Calculated properties

r2SCAN run on Ba2GePd3Sn4 (P-4m2, No. 115) finished: 400–700 nm absorption cross section per volume of a sphere in water in the small-particle limit = 24 μm²/μm³, 700–1350 nm absorption cross section per volume of a sphere in water in the small-particle limit = 5.3 μm²/μm³
r2SCAN run on BeS4Zn3 (R3m, No. 160) finished: mean Bader charge on zinc atoms = 0.96 e, mean Bader charge on beryllium atoms = 1.68 e, mean Bader charge on sulfur atoms = -1.14 e
r2SCAN+rVV10 run on HPRb2Zn (P2_1/m, No. 11) finished: energy above hull (E_hull) = 30 meV/atom, cohesive energy Ec = 2.27 eV atom⁻¹, crystallographic density Dx = 3.38 g/cm3
HSE06 run on Sr2AlH7 (C2/c) finished: computed energy band gap = 4.10 eV
r2SCAN run on Mn9Fe4Ga11 (Cmmm) finished: number of electrons in occupied 4p states per Ga atom = 2.6, Ga 4p-band center vs. EF (occupied states) = -4.01 eV
r2SCAN+rVV10 run on C20H15Br2NO (P-1, No. 2) finished: average Bader volume per C atom = 10.7 Å^3, average Bader volume per H atom = 6.5 Å^3, average Bader volume per O atom = 16.0 Å^3, average Bader volume per N atom = 12.7 Å^3, average Bader volume per Br atom = 36.4 Å^3
r2SCAN run on CmAuAl4Ge2 (R-3m, No. 166) finished: ωp = 3.71 eV, root-mean-square Fermi velocity = 7.62 ×10⁵ m/s, product of resistivity and mean free path = 28.1 ×10⁻¹⁶ Ω m², smallest intraband plasma frequency = 1.70 eV, maximum plasma energy ħω_p = 4.39 eV, ρ × λ (best axis) = 20.1 ×10⁻¹⁶ Ω m²
r2SCAN run on CaMg6Ga2 (P4/mmm) finished: color coordinate L* = 89, CIE 1976 a* coordinate = 1, b* coordinate in CIELAB colour space = 0.00, CIE 1976 a,b chroma = 1